DFT results

Within PET-OMAD-S (machine-learned potential), Zr<sub>Ta</sub> in ScTaC<sub>2</sub> (R-3m) (sublattice concentration 1/7) is found to have a substitution energy E<sub>sub</sub> of 0.41 eV.
Ge<sub>Si</sub> (10-fold site) in Ta<sub>5</sub>Si<sub>3</sub> (Fmmm) (sublattice concentration 1/12) was studied in optB88-vdW (remark: doubtful: it includes the strain energy of another functional's geometry), where its substitution energy E<sub>sub</sub> equals 0.55 eV.
Within LAK, Ta substituting for Zr (4-fold site) in Zr3GeO8 (I-42m) (1 in 6) (remark: doubtful: it includes the strain energy of another functional's geometry) is found to have a substitution energy E<sub>sub</sub> of 3.18 eV.
Within SevenNet-0 (machine-learned potential), Zn<sub>Pd</sub> in PdPb<sub>2</sub> (I4/mcm) (sublattice concentration 1/8) is found to have a substitution energy E<sub>sub</sub> of 0.68 eV.
Within LAK, Cl<sub>S</sub> in ZrSnSSe<sub>3</sub> (P3m1) (sublattice concentration 1/4) (remark: doubtful: it includes the strain energy of another functional's geometry) is found to have a substitution energy E<sub>sub</sub> of -0.11 eV.
N<sub>O</sub> (site 2 of 4) in ordered Ba<sub>0.5</sub>Sr<sub>0.5</sub>RuO<sub>3</sub> (Amm2) (sublattice concentration 1/18) was studied in MACE-MPA-0 (machine-learned potential), where its substitution energy E<sub>sub</sub> equals 2.42 eV.
Within PBE+D4, Cl<sub>S</sub> (site 1 of 2) in ordered AlTe<sub>0.25</sub>Se<sub>0.25</sub>S<sub>0.5</sub> (P3m1) (sublattice concentration 1/8) (remark: doubtful: it includes the strain energy of another functional's geometry) is found to have a substitution energy E<sub>sub</sub> of 0.93 eV.
Within SevenNet-l3i5 (machine-learned potential), Mo<sub>Ti</sub> (site 1 of 2) in HfTi<sub>2</sub>NbN<sub>4</sub> (P3m1) (sublattice concentration 1/8) is found to have a substitution energy E<sub>sub</sub> of 2.92 eV.
Si<sub>B</sub> in AlBAs<sub>2</sub> (R3m) (sublattice concentration 1/7) was studied in PBE+D3, where its substitution energy E<sub>sub</sub> equals -0.24 eV.
I substituting for S (next to 3 Ta) in TaWS4 (P-6m2) (1 in 16) was studied in rev-vdW-DF2, where its substitution energy E<sub>sub</sub> equals 0.62 eV.
Within DFT-PBEsol, Se<sub>Sb</sub> in Ga<sub>3</sub>As<sub>2</sub>Sb (P3m1) (sublattice concentration 1/4) is found to have a substitution energy E<sub>sub</sub> of -0.47 eV.
P<sub>N</sub> (site 6 of 6) in ordered In<sub>0.5</sub>Ga<sub>0.5</sub>N (Cm) (sublattice concentration 1/18) was studied in RPBE (remark: doubtful: it includes the strain energy of another functional's geometry), where its substitution energy E<sub>sub</sub> equals 1.10 eV.